Simulation summary

## (111) surface of copper, initially bare, with 4.6 oxygen atoms added per square nanometer, recoil ejection of Cu from the surface, Cu given momentum along the outward surface normal, 9 Cu-Cu and 1 Cu-O bonds to the rest of the surface, Δz = 1.10 Å below the highest atom, 0.66 nm² cell, 0 K
r2SCAN results
⟨d(Cu-Cu)⟩ to the surface before the kick: 2.53 Å
pre-kick Cu-O surface-attachment bond length: 1.86 Å
Bader charge on the kicked Cu atom before the kick: 0.27 e
avg. Bader charge (bonded Cu neighbors, pre-kick): 0.14 e
avg. Bader charge (bonded O neighbors, pre-kick): -0.94 e